DFT results

clean NiSi(010) (Pnma setting, b the shortest axis), surface Si atom (bonded to 4 Ni and Si, and to C of the adsorbate; 0.1 Å above the adsorbate-free surface's top heavy atom; one of 2 alike) beside intact adsorbed CpH, coverage 0.89 per nm² / r2SCAN on r2SCAN+rVV10 geometries (remark: the thin slab distorts; the surface is metastable, as it has a lower form) / Bader charge of Si (ground state) 0.96 e / Bader charge of Si (with the core hole, counting its charge) 0.01 e
a-InGaZnO (In:Ga:Zn = 4:1:1), O atom (bonded to 3 In and 1 Zn; 3.73 Å from the defect) at interstitial H (charge -1; as a hydroxyl; nearest metals Ga at 2.5 Å, Ga at 2.5 Å, In at 2.6 Å, In at 2.7 Å and In at 2.8 Å) / LAK on r2SCAN geometries (remark: such values missed their lab check; a learned potential made the glass; the structure isn't a minimum in HSE06; metals trap two of the electrons, and in HSE06 such forms are almost never as stable as charge +1) / quadrupole coupling C_Q of ¹⁷O 1.61 MHz
wurtzite CdSe, space group P6₃mc (No. 186), doped with In at 2.78% of the Cd sites (4.9×10^20 cm^-3), periodic array of neutral dopants, at the undoped r2SCAN+rVV10 lattice, no spin-orbit coupling / r2SCAN (remark: not checked against measurements) / Fermi level above the conduction band edge 1.046 eV
non-crystalline In-Zn oxide of metal composition In:Zn = 1:1, O atom (of those within 4 Å) whose 1s level changes most at an O vacancy (charge 0) / LAK on r2SCAN geometries (remark: such values missed their lab check; a learned potential made the glass; some sites may ionize in a larger cell; some sites aren't minima in HSE06; some sites include a lasting rearrangement of the glass) / size of the quadrupole coupling C_Q of ¹⁷O (mean over 25 sites) 2.35 MHz / size of the quadrupole coupling C_Q of ¹⁷O (lowest of 25 sites) 1.08 MHz / size of the quadrupole coupling C_Q of ¹⁷O (highest of 25 sites) 4.80 MHz / scatter (1σ) of the size of the quadrupole coupling C_Q of ¹⁷O (over 25 sites) 0.78 MHz / size of the quadrupole coupling C_Q of ¹⁷O (mean over the 10 sites where it's bonded to 2 In and 2 Zn) 2.46 MHz / size of the quadrupole coupling C_Q of ¹⁷O (mean over the 3 sites where it's bonded to 3 In and 1 Zn) 1.57 MHz